When Sr4Ni4SbAs3N2 [No. 1] is calculated with r²SCAN, the cell volume per atom is 19.6 Å^3/atom. When a neutral Sb vacancy (site 2 of 2) in InAl4As3Sb2 [Cm] (30-atom cell, from the pure elements) is calculated with r2SCAN+rVV10 (remark: doubtful: it includes the strain energy of another functional's geometry), the formation energy E_f is 3.27 eV. When Sn substituting for Si (next to 1 C) in GeSi6C [Amm2] (1 in 24) is calculated with r²SCAN, the unit cell dimension a is 3.691 Å, the b is 7.458 Å, the lattice parameter c is 10.51 Å, the average distance from the dopant site to its nearest neighbor is 2.259 Å and the lattice volume change on a per-atom basis is 2.111 %. When a neutral vanadium-on-Zr antisite in ZrV4W [No. 216] (24-atom supercell) is calculated with LAK, the density of electronic states g(E) within roughly 0.4 eV on either side of the Fermi level is 1.221 states/eV per atom. We ran LDA on La(Na)^{×} (site 2 of 2) in Na2LaTlI6 [No. 146] (30-atom host supercell, chemical potentials taken from the elemental phases) (remark: doubtful: it includes the strain energy of another functional's geometry) and found that its formation energy E_f is 0.92 eV. When a neutral Pt interstitial in La3RhPt2Sn3 [P31m] (27-atom cell, from the pure elements) is calculated with GGA-PBEsol, the formation energy E_f is 1.85 eV. We ran PET-OMAD-S (machine-learned potential) on Pb(Tl) in Tl2PdCl3Br [No. 38] (1-in-8 replacement) and found that its ΔE_sub is -0.20 eV. When an isolated sheet of ZrSnSe4 [No. 31] (1-layer-thick film) is calculated with r²SCAN (remark: doubtful), the work function φ is 6.15 eV. We ran PET-MAD-S 1.6 (machine-learned potential) on Ca3Zn4 [Immm] and found that its E_form is -0.27 eV per atom. As measured, TiO2 (anatase, I41/amd) has a mean surface energy of 0.74 J/m² (anhydrous surface). When the (110) surface of anatase TiO2 [I41/amd] (5.3 Å film) is calculated with MACE-MPA-0 (machine-learned potential), the surface energy σ is 0.92 J/m^2. We ran HSE on Hf2PdNiSi2 [R3m] and found that its bulk elastic modulus is 160 GPa. We ran vdW-DF3-opt1 on Ti3WCo2 [No. 123] and found that its calculated energy band gap is 0.00 eV.